Crystal; Symmetry; System; Theory; Remark; ΔE vs. P4/nmm order [meV atom⁻¹]
Nb2CN; I4/mmm; -; r2SCAN+rVV10; doubtful: it includes the strain energy of another functional's geometry; -15.07
L10 PdAu; -; -; PBE; -; -31.45
AuGaTe2 (gold gallium telluride); Cmmm; P4/mmm configuration, 67% heteroatomic pairs; PBEsol; doubtful: it includes the strain energy of another functional's geometry; -4.365